First-principles data

[r2SCAN on HSE06 geometries] 4H-SiC in P63mc, B on Si's site next to F on C's site, 4H polytype, charge +1, spin 1/2, on the hexagonal site of Si and the quasi-cubic site of C, about C1 symmetry, nucleus: Si with 3 C at 1.84 to 1.85 Å, with the most spin (remark: this charge is never the stable one; the isotropic part lacks core polarization): isotropic ²⁹Si hyperfine coupling a = -323 MHz, axial ²⁹Si hyperfine coupling b (A∥ = a + 2b) = -59.4 MHz
[r2SCAN on HSE06 geometries] diamond cubic silicon in Fd-3m, No. 227, Te_Si-Sn_Si, charge +1, spin 1/2, about C3v symmetry, nucleus: Si with 4 Si at 2.35 to 2.36 Å, 3.62 Å from the atom with the most spin, mean of 6 alike (remark: probably depends on the cell's size; the isotropic part lacks core polarization): isotropic ²⁹Si hyperfine coupling a = -9.88 MHz, axial ²⁹Si hyperfine coupling b (A∥ = a + 2b) = -0.49 MHz